According to r2SCAN, a (101̄0)-oriented surface of Al₃Pd₂Sc₃Si (space group P6̄2m) (d_slab = 12.2 Å) has a mean nearest-neighbor separation of 2.648 angstrom, a vertical distance between the film's topmost and bottommost nuclei of 10.78 angstrom and a shortest interatomic distance of 2.555 angstrom.
At the r2SCAN+SOC level, a Va(Ca)× center (next to 12 Al, 1 Ca and 3 La) in Al₈Ca₃La (space group R3m) (supercell of 48 atoms) shows a density of states within about 0.4 eV of the Fermi energy of 0.487 states/eV per atom.
According to r2SCAN, a (100)-oriented surface of AgCu₂Mg (space group I4/mmm) (d_slab = 3.8 Å) has a workfunction of 3.95 eV.
According to optB86b-vdW, a Ni(Ge)× center in FeGeNi₆ (space group P4/mmm) (supercell of 32 atoms) has a density of states within about 0.4 eV of the Fermi energy of 0.993 states/eV per atom, a spin polarization near the Fermi level of -35.92 %, a net spin magnetization integrated over the cell of 21.1 Bohr magnetons and a maximum site-projected spin moment of 2.786 Bohr magnetons.
According to LDA, Pt substituting for Nb in ferroelectric LiNbO3 (space group R3c) (1 in 8) (remark: doubtful: it includes the strain energy of another functional's geometry) has a ΔE_sub of 9.21 eV.
According to HSE06, a Se(Te) center in SiTaTe (space group P4/nmm) (sublattice concentration 1/8) (remark: doubtful: it includes the strain energy of another functional's geometry) has a ΔE_sub of -0.55 eV.
At the LDA level, a 2D sheet of BrH₃O (space group R3m) (2-layer slab) (remark: doubtful) shows an EA of 3.35 eV.
According to SevenNet-0 (machine-learned potential), a Hf(Ir) center in A15 IrMo₃ (sublattice concentration 1/8) has a ΔE_sub of 0.36 eV.
At the r2SCAN+rVV10 level, a Va(Se)× center (site 4 of 6) in MoSe₆TaW (space group Cm) (supercell of 27 atoms) shows an average outward movement of the atoms coordinating the defect site of 0.123 angstrom and a max. displacement of host atoms of 0.272 angstrom.
According to r2SCAN, a Va(P)× center (6-fold site) in La₂P₃Pd₄ (space group C2) (supercell of 36 atoms) has an average outward movement of the atoms coordinating the defect site of -0.007 angstrom and a max. displacement of host atoms of 0.195 angstrom.
According to PBEsol, a N(O) center (next to 2 As and 1 Ru) in AsO₄Ru (space group I4₁md) (sublattice concentration 1/16) has a density of states within about 0.4 eV of the Fermi energy of 0.393 states/eV per atom.
At the rVV10 level, a W(Pt) center in PtSe₂ (space group R3̄m) (sublattice concentration 1/8) (remark: doubtful: a missing or small moment may come from starting with too little spin, or none) shows a ΔE_sub of 1.33 eV.
At the LDA level, In4Se3S (space group Pm) (remark: doubtful: it includes the strain energy of another functional's geometry) shows a formation energy per atom of -0.52 eV atom⁻¹.
At the r2SCAN+rVV10 level, the (010) surface of SnGe4Te5 (space group Cm) (6.3 Å film) shows an ionization potential (IP) of 4.77 eV.
At the rev-vdW-DF2 level, a Cl(Te) center (next to 3 Sb) in Bi₂GeSb₂Te₇ (space group P3̄m1) (sublattice concentration 1/21) shows an a-axis lattice constant of 4.377 angstrom, a c-axis length of 23.37 angstrom, an average bond length at the dopant site (3 nearest neighbors) of 3.004 angstrom and a volumetric strain based on volume per atom of -0.043 %.
At the r2SCAN level, a (100)-oriented surface of Fe₂LaNP (space group Cmcm) (d_slab = 3.7 Å) shows a density of states within about 0.2 eV of the Fermi energy of 0.667 states/eV per atom.